Computed values

Compound  Space group  System  Method  Remark  Result
Ni in place of one Si atom 3.1 Å below the Ni-terminated δ-Ni2Si(100) surface  -  axes b < a < c  BEEF-vdW on rescaled rev-vdW-DF2 geometries  the same calculation in rev-vdW-DF2 missed its lab check on pure metals  energy change on moving the impurity to this site from an equivalent site 3.5 Å below the surface 0.25 eV
Ir  Fm3̄m  Ir-site Ta at the energy barrier top for 1/6[112̄] shear on (111)  RPBE on r2SCAN geometries  not checked against measurements  segregation energy at the site closest to the fault plane (negative = bound) -0.040 eV; segregation energy at the lowest-energy site near the fault (negative = bound) -0.172 eV
Sn_Si in IrSi(011) (Si termination, depth 1.5 Å)  -  shortest axis b, longest axis c  RPBE on rescaled rev-vdW-DF2 geometries  the same calculation in rev-vdW-DF2 missed its lab check on pure metals; metastable, as the impurity lies lower away from the site; reference state: a whole plane shifted sideways, so it may depend on the slab's size  energy change on moving the impurity to this site from an equivalent site 4.5 Å below the surface 0.17 eV
Rh  Fm3̄m  Cr substituting for Rh at the (111) coherent twin boundary  PBEsol on r2SCAN geometries  not checked against measurements; this method finds another magnetic state  segregation energy at the site closest to the fault plane (negative = bound) -0.056 eV; segregation energy at the lowest-energy site near the fault (negative = bound) -0.069 eV